compound, space group, theory, 5d-projected electron count per La site in the occupied bands, 4f-projected electron count per La site in the occupied bands, "lanthanum 4f band centre (filled states only, Fermi level at zero) [eV]", 4s-projected electron count per As site in the occupied bands, "arsenic 4s band centre (filled states only, Fermi level at zero) [eV]", 4p-projected electron count per As site in the occupied bands
La₄AsSe₃, Cmmm, r2SCAN+rVV10, 2.1, 0.2, -2.35, 1.4, -10.73, 3.7